[RPBE on rescaled PBEsol geometries] cubic titanium(III) nitride (TiN) (#225), (113) slab, unreconstructed, vicinal to (111) with Ti termination, second-lowest PBEsol edge termination at midpoint chemical potentials, Ti the least coordinated atom (3 neighbours), edge N-rich by 0.33 atoms per period relative to crystal and terraces (remark: not checked against measurements): surface formation energy (chemical potentials midway between the pure elements' limits) = 2.28 J/m²
[HSE06] ZB indium monophosphide, gold dopant on an indium site, charge +1, spin 3/2, about Td symmetry, nucleus: In with 4 P at 2.55 to 2.59 Å, 4.14 Å from the atom with the most spin, mean of 12 alike (remark: the ground state is unsure; the isotropic part lacks core polarization): ¹¹⁵In HFC tensor principal value closest to zero = -13.9 MHz, A(¹¹⁵In) principal value (second largest in magnitude) = -22.9 MHz, ¹¹⁵In HFC tensor principal value of greatest magnitude = -23.5 MHz
[r2SCAN+rVV10] (0001)-oriented wurtzite Zn0.67Mg0.33O between short-circuited aluminum-terminated RuAl(001) electrodes, 8 cation planes thick, ordered alloy with zigzag chains of the rarer cation, CsCl-type RuAl strained to fit the film, abrupt single-domain model, planes numbered from the interface P points away from (remark: not checked against measurements; the electrode is strained by up to 5.9%): out-of-plane component of the cation–anion relative polar displacement for cation layer 7 = 0.56 angstrom, out-of-plane component of the cation–anion relative polar displacement for cation layer 8 = 0.58 angstrom
[ωB97M-V//ωB97X-D3(BJ)] homogeneous gas-phase protolytic reaction between WCl5 and H2O2 producing W(OOH)Cl4 and HCl (remark: this method missed its lab check on activation energies; strong spin-orbit coupling is left out): ΔH‡ (298 K, doublet path, vs. separated reactants) = 9.4 kJ/mol
[ωB97M-V/SMD//B3LYP-D4] aqueous cleavage of the Si-H bond of Si-H at a corner of a ten-atom cage cut from silicon and capped with H, as on a (111) face (a cluster model of silicon) by water (helped by NH3), extra explicit waters: 3, etchant: 1 M, mechanism: associative, path: alternative to the lowest found (remark: this method missed its lab check): ΔG‡(25 °C, largest rise from reactants or any earlier minimum) = 123.7 kJ/mol
[rev-vdW-DF2 on r2SCAN+rVV10 geometries] amorphous GeS2, one NH3 molecule, at one cell's lowest site, centred 1.3 Å from the nearest atom of the undisturbed glass, closest contact N to Ge 1.98 Å (remark: not checked against measurements; a learned potential made the glass): incorporation energy E_inc (free-gas reference, negative means bound) = -0.98 eV
[r2SCAN ΔSCF] ZB gallium monoarsenide, tin dopant on a gallium site next to a missing arsenic atom, charge +2, atom: As with 3 Ga at 2.44 to 2.48 Å and 1 Sn at 2.70 Å, 2.7 Å from the defect (remark: such values missed their lab check; one k-point can split like atoms by about 0.3 eV): As 3d core-electron binding energy shift (ΔCEBE) relative to the pristine lattice = 0.36 eV, initial-state contribution to the As 3d core-level shift relative to the perfect crystal = 0.44 eV, final-state contribution to the As 3d core-level shift relative to the perfect crystal = -0.08 eV
[LAK on r2SCAN geometries] non-crystalline In–Ga–Zn oxide with [In]:[Ga]:[Zn] = 5:1:6, Ga atom (bonded to 4 O; 2.58 Å from the defect) at interstitial H (charge +1; as a hydroxyl; nearest metals Zn at 2.4 Å, Ga at 2.6 Å, Zn at 2.6 Å, Zn at 2.7 Å and In at 2.8 Å) (remark: such values missed their lab check; a learned potential made the glass; the sign means little, as η is near 1): gallium-71 quadrupolar coupling C_Q = 9.8 MHz
[r2SCAN on r2SCAN+rVV10 geometries] clean Ge(100)-p(2×2) with buckled dimers, N atom (in C9H17N2Zr; bonded to 2 C and Zr) of the adsorbed product of the step ZrCp(NMe2)3 → Zr(C5H5)(NMe2)2* + NMe2*, surface concentration Γ = 0.78 nm⁻² (remark: the product may have lower forms): N Bader charge (ground state) = -1.27 e, atoms-in-molecules (AIM) charge on N with the core vacancy present and its charge counted = -1.21 e, extra electrons in the adsorbate's Bader volumes with the core hole relative to the ground state (overestimate of charge transfer) = 0.33
[ωB97M-V/C-PCM//B3LYP-D4 with no outer waters and a literature proton hydration energy] dissociation equilibrium [TiO(C4H6O6)(H2O)4]²⁺ ⇄ H⁺ + [Ti(C4H5O6)(OH)2(H2O)2]⁺ + H2O in aqueous medium, ligand, in any protonation state: L-tartrate (remark: the same calculation in ωB97M-V/SMD missed its lab check): pKa (25 °C) = -13.4
[r2SCAN] interstitial N at the coincidence interface of tetragonal MoSi2(110) with β-Si3N4(0001), lowest-energy interstitial site, 1 solute per 0.53 nm², 3:1 surface-cell coincidence, twist 29.9°, Si3N4 strain 3.1% and 2.8% (remark: not checked against measurements; an idealized interface, with no sites tried inside the Si3N4): interstitial segregation energy with respect to bulk MoSi2 (negative if segregation is exothermic) = -4.54 eV
[r2SCAN] monoclinic Al7BN8 (#8), lithium dopant on an aluminum site, atomically ordered alloy, substitution at the 4b Wyckoff site, 4 neighbouring N atoms, average site–N distance 1.90 Å (remark: this charge state isn't settled): nearest-neighbour distance d_NN of Li (neighbour: N), charge -2 = 1.94 angstrom, Li off-site displacement, q = -2 = 0.09 angstrom
[HSE06] CuAu-I ordered InGaAs2 (P-4m2), In on As's site, an ordered alloy, in its lowest form at each charge (remark: the spin is unsure; not checked against measurements): (+/0) thermodynamic transition level above the valence band edge = 0.19 eV, shift per unit pressure of the (+1/0) defect level measured from the valence band edge, E_T − E_V = -32 meV/GPa, d(E_C − E_T)/dp, +1/0 level = 136 meV/GPa
[LAK on r2SCAN geometries] a-Ga-Zn-O (cation ratio Ga:Zn = 1:1), O atom (bonded to 2 Ga and 1 Zn; 2.59 Å from the defect) at interstitial H (charge -1; as H on metal; nearest metals Zn at 1.6 Å, Zn at 1.6 Å, Ga at 2.7 Å, Ga at 3.0 Å and Ga at 3.4 Å) (remark: such values missed their lab check; a learned potential made the glass; usually not the lowest form at this charge; includes a lasting rearrangement of the glass): nuclear quadrupole coupling constant C_Q of ¹⁷O = 5.61 MHz
[BEEF-vdW on rev-vdW-DF2 geometries] H-terminated Si(110) (one H per surface Si atom), ordered monolayer of the alkyne C10H18 (Si-H* + R-C≡CH → Si-CH=CHR*, R = octyl), Γ = 4.79 molecules nm⁻², 2/cell (remark: this kind of calculation missed its lab check; such changes were mostly too negative): work function shift relative to the uncoated surface, from the vacuum potential step in the absence of band bending = -1.08 eV
[PBEsol] bismuth impurity at the asymmetric Σ9 CSL boundary on (111)/(-1-15), tilted about [1-10], in fcc Cu, area per solute atom of 1.00 nm² (remark: only its sign in r2SCAN was checked against measurements): ΔW_sep per solute atom (Rice-Wang), as-cleaved solute site, negative for embrittlement = -1.58 eV
[r2SCAN+rVV10] individual Ta atom on the (0001) surface of Zr (remark: this method missed its lab check on barriers; the slab's magnetism may be an artefact): E_d (hopping, easiest direction) = 0.118 eV, adatom–surface atom exchange barrier, E_ex = 0.827 eV
[r2SCAN on HSE06 geometries] HfO2 (Pca21), C on O's site next to Si on Hf's site, charge +1, spin 1/2, on the O site with 4 Hf at a mean 2.18 Å, about C1 symmetry, nucleus: Si with 3 O at 1.66 to 1.68 Å and 1 C at 1.85 Å, part of the defect, 1.85 Å from the atom with the most spin (remark: the electron may be partly the host's own): Voronoi atomic spin population ρ = 0.019 electrons
[PBEsol] Sn diffusion along the coincidence interface of Cu(111) with Si-terminated 3C-SiC(111), matched at 13:9 surface cells, rotated by 13.9°, SiC strained by -1.4% and -1.4% (remark: the same calculation in r2SCAN missed its lab check; an idealized interface): activation energy Q for diffusion parallel to [-101], incl. any defect formation = 1.71 eV, activation energy Q for diffusion parallel to [1-21], incl. any defect formation = 1.71 eV, minimum activation energy over directions, referenced to bulk diffusion = -0.06 eV, Q_gb − Q_v + E_seg (minimum over directions, E_seg < 0 for segregation) = -0.26 eV
[PBE0-D3(BJ)/SMD//B3LYP-D4] water-induced Ge–Si bond scission in aqueous Ge(SiH3)(OH)F-SiH3 (a molecular model of SiGe), microsolvated by 3 additional waters, in pure water, associative channel (remark: this method missed its lab check; ωB97M-V's barriers for Ge and SiGe are far above those from measured etch rates): ΔG‡(25 °C, largest rise from reactants or any earlier minimum) = 150.5 kJ/mol, base-10 logarithm of the per-bond Eyring rate (s⁻¹) in neat water at 25 °C = -13.6
[PBEsol on HSE06 geometries] α-quartz SiO2 (P3221), Os on Si's site, charge -1, spin 3/2, about C2 symmetry, nucleus: Si with 4 O at 1.60 to 1.62 Å, 3.03 Å from the atom with the most spin, mean of 2 alike (remark: the isotropic part lacks core polarization): A_iso(²⁹Si) = -5.53 MHz, ²⁹Si dipolar hyperfine coupling T (A∥ = a_iso + 2T) = -0.75 MHz
[LAK on r2SCAN geometries] non-crystalline In–Ga–Zn oxide with [In]:[Ga]:[Zn] = 2:1:3, O atom (bonded to 1 In, 1 Ga and 2 Zn; 3.45 Å from the defect) at two interstitial H from a split H2 (charge 0; as one H on metal and a hydroxyl; the metals nearest to either H are Zn at 1.7 Å, Zn at 1.8 Å, Zn at 2.2 Å, In at 2.6 Å and In at 2.8 Å) (remark: such values missed their lab check; a learned potential made the glass): nuclear quadrupole coupling constant C_Q of ¹⁷O = -1.89 MHz
[r2SCAN with half a core hole] amorphous In-Ga-Zn oxide (In:Ga:Zn = 2:3:1), O atom (neighbours Ga at 1.80 Å (which has 4 O), In at 2.14 Å (6 O), In at 2.14 Å (6 O)), defect-free, quenched sample 6, 1 eV broadening, energy scale calibrated to ZnO's measured peak (remark: such values missed their lab check; a learned potential made the glass): O K-edge absorption threshold (taken at a cross-section of 0.25 Mb) = 532.34 eV, center of mass of the O K-edge XAS spectrum between 528 and 548 eV = 538.63 eV, energy of the 1st of 2 peaks in the oxygen K-edge X-ray absorption spectrum = 534.4 eV, O K-edge absorption peak energy (2nd of 2 peaks) = 537.6 eV
[RPBE on rescaled r2SCAN geometries] hexagonal osmium (Os) (#194), fluorine in an interstitial position, p(HF) = p(H2) = 1 bar, assuming no compound formation (remark: not checked against measurements): log10 of the fluorine solubility (atoms per host atom) at 100 °C = -113.9, log10 of the fluorine solubility (atoms per host atom) at 400 °C = -65.4, log10 of the fluorine solubility (atoms per host atom) at 800 °C = -42.8
[rev-vdW-DF2] Fe on Hf's site in free-standing monolayer 1T-HfSe2 (remark: a shallow level, mostly set by the cell's size; depends on the cell's size; such values missed their lab check): (0/-) thermodynamic transition level above the valence band edge = 0.19 eV, (0/-) thermodynamic transition level below the conduction band edge = 0.38 eV, ε(0/-1) vs. vacuum = -5.50 eV
[r2SCAN+rVV10//rev-vdW-DF2] surface reaction CHCHCCCHCHC_ads → CCHCHCC_ads + C2H2_ads over Ir(100) (remark: not checked against measurements): ΔE of reaction with adsorbates at infinite separation = -0.14 eV
[transition-state theory with Eckart tunneling on ωB97M-V//ωB97X-D3(BJ)] homogeneous gas-phase protolytic reaction between Ga(CH3O)2(CH3) and CH3OH producing Ga(CH3O)3 and CH4 (remark: this method missed its lab check on rates): log₁₀[k_∞(100 °C)/(cm³ molec⁻¹ s⁻¹)] = -23.7, log₁₀[k_∞(200 °C)/(cm³ molec⁻¹ s⁻¹)] = -21.9, log₁₀[k_∞(300 °C)/(cm³ molec⁻¹ s⁻¹)] = -20.7, log₁₀[k_∞(400 °C)/(cm³ molec⁻¹ s⁻¹)] = -19.7
[HSE06] monoclinic zirconium oxide, chlorine dopant on an oxygen site next to a hafnium dopant on a zirconium site, charge 0, spin 1/2, on the O site with 3 Zr at a mean 2.09 Å, about C1 symmetry, nucleus: Zr with 6 O at 2.10 to 2.27 Å and 1 Cl at 2.44 Å, with the most spin (remark: hardly checked against measurements for such a metal; much of the isotropic part may be the PAW potential's error; the isotropic part is numerically unsure by about 3 MHz; the orbital term is left out, and may be large; the isotropic part lacks core polarization): isotropic ⁹¹Zr HFCC = 61.4 MHz
[DD-r2SCAN] monoclinic indium gallium zinc oxide (InGaZnO4) (#10), hafnium dopant on an indium site next to the oxygen self-interstitial, cation-ordered structure, In site coordinated by 6 O, average distance 2.19 Å, total magnetic moment 1 μB for q = 0 and 0 μB for q = -1 (remark: one charge is never the lowest (negative U); such values missed their lab check): vertical optical transition energy for electron ionization at q = -1 = 2.61 eV, vertical transition energy for radiative hole capture, initial charge state -1 = 1.47 eV
[r2SCAN on HSE06 geometries] zircon-type ZrSiO4, fluorine dopant on an oxygen site, charge 0, spin 1/2, about Cs symmetry, nucleus: Si with 4 O at 1.63 to 1.64 Å, 3.65 Å from the atom with the most spin (remark: this charge is never the stable one): Voronoi atomic spin population ρ = 0.003 electrons
[r2SCAN] non-crystalline In–Ga–Zn oxide with [In]:[Ga]:[Zn] = 4:1:1, O atom (bonded to 4 In at 2.10 to 2.17 Å), melt-quench model no. 5, without defects (remark: such values missed their lab check; a learned potential made the glass): nuclear quadrupole coupling constant C_Q of ¹⁷O = 1.51 MHz, quadrupolar asymmetry parameter η_Q = 0.55
[HSE06 on r2SCAN geometries] a-In-Zn-O (cation ratio In:Zn = 5:1), In atom (bonded to 5 O; to 6 O without the defect; 2.52 Å from the defect) at an O vacancy (charge +2; the missing O was bonded to 3 In and 1 Zn; nearest metals Zn at 2.1 Å, In at 2.4 Å, In at 2.5 Å, In at 2.6 Å and In at 3.1 Å) (remark: such values missed their lab check, which had only other elements; a learned potential made the glass): ¹¹⁵In NMR quadrupolar coupling parameter C_Q = 260 MHz